Calculated properties

Formula	Symmetry	Case	Functional	Surface energy [J/m2]
rock-salt PtC	-	(110) facet	r²SCAN	0.11
La4BiPdSe3	R3m	(11-23) surface	r2SCAN+rVV10	0.84
LiPd2Ga	I4/mmm	(112) surface	r²SCAN	1.15
Ag2Na4O	I4/mmm	(103) facet	r²SCAN	0.31